formula; system; theory; remark; q (stable for all EF in the 4H-SiC gap) [e]
near-interfacial Si DB (three back bonds to C) with added Cl in model 3 of a stack of SiO2 on {0001}-oriented 4H-SiC; 4H-SiC(0001) Si-face/SiO2, interface no. 1, 0.7 Å on the semiconductor side; HSE06; "one site in one model; shallow levels aren't counted; a lower structure may be missing; its depth differs with its charge"; 0.00